DFT results

| compound | system | method | remark | E_t − E_v (+2/+1), a-Si3N4 [eV] |
|---|---|---|---|---|
| N dangling bond (backed by two Si) with Se in place of the N near the interface of SiO2 on Si3N4 | 4.4 Å into the amorphous Si3N4 from interface 1 | TASK | one site in one model; one charge is only metastable; the glass itself may hold the carrier; the same calculation in HSE06 missed its lab check | -0.01 |